With r2SCAN meta-GGA, we obtain for Cs2NaGaBr6 [Fm-3m] (on the lattice of Cs2NaInBr6) (remark: without LO-TO splitting) a maximum zone-center phonon frequency (no LO-TO splitting) of 171 cm^-1. Calculations on In2Ga3As2Sb3 [Imm2] with r2SCAN meta-GGA yield a theoretical E_g of 0.0 eV. With r2SCAN meta-GGA, we obtain for CoGaSn [F-43m] an electrical resistivity at 300 K of 14 μΩ-cm. Calculations on NiAl5 [P-3m1] with SCAN yield a density of states within about 0.2 eV of the Fermi energy of 0.366 states/eV per atom. Calculations on BaCuSbSe3 [P2_1/m] with DFT-LDA yield a theoretical minimum direct band gap of 0.538 eV. Calculations on Cu3Au-type VPt3 ([001] axis strained uniaxially by +1.5%) with CHGNet 0.3.0 (machine-learned potential) (remark: without LO-TO splitting) yield a maximum zone-center phonon frequency (no LO-TO splitting) of 140 cm^-1. Calculations on Lu2BiSbO6 [R3] (under biaxial strain of +1% in the (0001) plane) with PET-MAD-S 1.6 (machine-learned potential) yield a V/N of 16 Å^3/atom. With PBEsol+DMFT, we obtain for SrSc2TiO6 [P-3m1] a largest lasting magnetic moment of any d shell in the paramagnetic regime of 0.000 Bohr magnetons and a max. d-shell μ_inst of 1.143 Bohr magnetons. Calculations on GeBi4STe6 [P-3m1] with DFT-LDA (remark: doubtful: the gap is so narrow that the bands may be inverted) yield an electron effective mass of 0.14 m0. Calculations on SrYAgSe3 [Cmcm] with r²SCAN+rVV10 yield an orientationally averaged effective hole mass (harmonic average) of 0.466 m0. With HSE06 hybrid DFT, we obtain for Ti4N [Cmmm] a theoretical E_g of 0.0 eV. Calculations on NaMoAl2F6 [Fm-3m] with HISS yield a magnetic moment per atom of 0.3 μB/atom. Calculations on IrBiTe [Pca2_1] with HSE06 hybrid DFT yield a theoretical minimum direct band gap of 1.003 eV. With r2SCAN meta-GGA, we obtain for WCu4 [I4/mmm] a wavenumber of the lowest-lying optical phonon at the Brillouin zone centre (negative if imaginary) of 93.14 cm^-1. With OFR2, we obtain for CaY2InO [P4/mmm] an E_form of -1.5 eV per atom. Calculations on PdNO2F6 [Cmmm] (pressure: 1.5 GPa) with rVV10 (remark: without LO-TO splitting) yield a maximum zone-center phonon frequency (no LO-TO splitting) of 2312 cm^-1.